First-principles data

Within r2SCAN + Landauer transport, substitutional P on the Al site at the Σ5(310)[001] symmetric tilt grain boundary of CsCl-type RuAl (solute coverage 3.55 atoms/nm²) (remark: this method missed its lab check on pure metals' clean boundaries; may not be converged) is found to have a ΔγGB (specific resistance change from the clean GB) of 0.25 fΩ m², an ASR (area-specific resistance) of 2.65 fΩ m², a mean electron reflection probability of 77.6 % and a Landauer G/A of 0.2929 ×10¹⁵ S/m².
Mn substituting for Al at the (211) twin boundary in θ-CuAl2 (2.71 solute atoms per nm²) was studied in r2SCAN + Landauer transport (remark: this method missed its lab check on pure metals' clean boundaries; may include another fault beside the boundary; what a magnetic solute adds depends strongly on the functional; may not be converged), where its ΔγGB (specific resistance change from the clean GB) equals 0.208 fΩ m², its ASR (area-specific resistance) equals 1.12 fΩ m², its mean electron reflection probability equals 51.6 % and its Landauer G/A equals 0.4604 ×10¹⁵ S/m².